| crystal | functional | remark | log10 k_f(200 °C) in s⁻¹ | log10 k_f(300 °C) in s⁻¹ | log10 k_f(400 °C) in s⁻¹ | log10(k_rev/s⁻¹) at 300 °C, per site at unit coverages |
|---|---|---|---|---|---|---|
| loss of one H atom from adsorbed C₂H₅ to the N/Ti-terminated TiN(100) surface, leaving C₂H₄* and H* | harmonic transition-state theory on r²SCAN+rVV10//rev-vdW-DF2 | the same calculation in rev-vdW-DF2 missed its lab check on barriers | 0.1 | 2.4 | 4.0 | 9.3 |